Simulation summary

adsorbate-free (111) surface of CoSi2 with Si/Co/Si as its top three atomic layers, C atom (bonded to O and 2 C) of intact adsorbed acetylacetone (enol), surface concentration Γ = 0.91 nm⁻²
functional: RPBE ΔSCF on r2SCAN+rVV10 geometries
remark: not checked against measurements
core-level C 1s binding-energy shift (relative to C bonded to O and 2 C in gaseous Hacac, 1.31, 1.38 and 1.49 Å from its heavy neighbours, after adding the adsorbate-free surface's work function): -1.96 eV

reaction Ru(cymene)* → Ru* + cymene* on Ru(10-15), cymene: p-cymene
functional: harmonic transition-state theory on RPBE//rev-vdW-DF2
remark: DFT didn't follow the whole path; an earlier saddle may be higher
log10 of the forward rate constant in s⁻¹ (200 °C): 0.3
log10 of the forward rate constant in s⁻¹ (300 °C): 2.7
log10 of the forward rate constant in s⁻¹ (400 °C): 4.3
log10 of the backward rate constant in s⁻¹ (300 °C, per site at unit coverages): 3.3

V_O in a-In-Ga-O (In:Ga = 1:1), 180-atom cell, configuration 2
functional: DD-PBE0 + transition-state theory with r2SCAN prefactors
remark: a learned potential made the glass; not checked against measurements; corrected for the glass's own relaxation
activation energy of the defect's diffusivity (charge +2, 100 to 400 °C): 1.20 eV
log10 of the diffusivity's Arrhenius prefactor in cm²/s (charge +2, 100 to 400 °C): -1.6

a-InGaZnO (In:Ga:Zn = 3:1:2), nearest metal to an H on metal at interstitial H (charge -1)
functional: r2SCAN ΔSCF
remark: not checked against measurements; a learned potential made the glass; without the cell's charged background, about 0.2 eV higher per unit of positive charge; some sites aren't minima in HSE06; some sites include a lasting rearrangement of the glass; most sites probably have a lower form
core-level Zn 2p binding-energy shift (relative to its element's mean in the defect-free film, mean over the 4 sites where it's bonded to 3 O and 1 H): -0.06 eV
core-level Zn 2p binding-energy shift (relative to its element's mean in the defect-free film, mean over the 6 sites where it's bonded to 4 O and 1 H): 0.09 eV

InGaZnO4 in P2/m, monoclinic, Vac_O–H_i, cation-ordered model, O sublattice site surrounded by 1 Ga + 3 In at 2.15 Å on average, spin moment 0 μB at charge +3 and 1 μB at charge +2, higher-energy local minimum at charge +2
functional: HISS
remark: one charge is never the lowest (negative U); the pair isn't bound at some charges; an unsure charge correction; from an extrapolated curve; such values missed their lab check
relaxation energy (charge +2, from the geometry of charge +3): 0.91 eV
Huang Rhys factor (charge +2, from the geometry of charge +3): 35

wurtzite GaN with 16.7% Ca and 16.7% Hf on the cation sublattice, fully relaxed, single Ga32Ca8Hf8N48 SQS
functional: PBEsol
remark: not checked against measurements
static permittivity perpendicular to c (at fixed strain): 11.68
static permittivity along c (at fixed strain): 14.26

alpha-quartz GeO2 in P3121, trigonal, point defect Vac_O, charge 0, atom: Ge with 3 O at 1.77 to 1.78 Å and 1 Ge at 2.51 Å, 1.5 Å from the defect
functional: r2SCAN
remark: the vacancy's electrons may be shared out unevenly
Bader charge of Ge (ground state): 1.89 e
change in the Bader charge of Ge (from the perfect crystal): -0.63 e

the reaction Ti(CH3CH(CH3)O)3N* + H* → Ti(CH3CH(CH3)O)2N* + CH3CH(CH3)OH* on N/Ti-terminated TiN(100)
functional: rev-vdW-DF2
remark: this method missed its lab check; the saddle is only one stage's, and another may be higher; DFT didn't follow the whole path
activation barrier from the separately adsorbed reactants: 1.20 eV